HSE06 predicts that SrLa2S2H4 [I4/mmm] has an energy of formation of -1.4 eV/atom. r²SCAN gives K2Mg2PSb [P4mm] an energy of formation of -0.7 eV/atom.